Simulation summary

formula	case	functional	remark	relative free energy of TS6 (Si-N scission, 25 °C, isolated reactants = 0) [kJ mol⁻¹]
NH2O⁻-mediated Si–N bond breaking in the SiF3-NHSiH3 cluster model of silicon nitride in water	extra explicit waters: 3, etchant: 1 M, mechanism: associative	r2SCAN-D4/SMD//B3LYP-D4	this method missed its lab check; no saddle was found, so a constrained structure stands in for it	-66.4